Computed values

rev-vdW-DF2 gives CCH2NH2 adsorbed on Co/Si-terminated CoSi2(110) a shortest C–Si bond length between adsorbate and surface of 1.88 Å, a shortest C–Co bond length between adsorbate and surface of 2.00 Å, a shortest N–Co bond length between adsorbate and surface of 2.12 Å, a carbon–carbon bond length in the adsorbate of 1.52 Å, a length of the C–H bond in the adsorbed state of 1.10 Å and a length of the C–N bond in the adsorbed state of 1.50 Å.
rev-vdW-DF2 predicts that Cp adsorbed on Ni/Si-terminated NiSi(111) precovered with 10.4 O per nm² (1.16 nm² surface supercell) (remark: the layer has a lower arrangement that the search missed; the search may have missed a lower arrangement of the layer; may include a further rebuilding of the surface) has a shortest C–Si bond length between adsorbate and surface of 1.92 Å and a longest carbon-carbon bond length in the adsorbate of 1.55 Å.
rev-vdW-DF2 gives CH3 adsorbed on Si-terminated tetragonal WSi2(112) precovered with 4.0 N(CH3)2 per nm² (1.24 nm² cell) a shortest C–Si bond length between adsorbate and surface of 1.91 Å and a length of the C–H bond in the adsorbed state of 1.10 Å.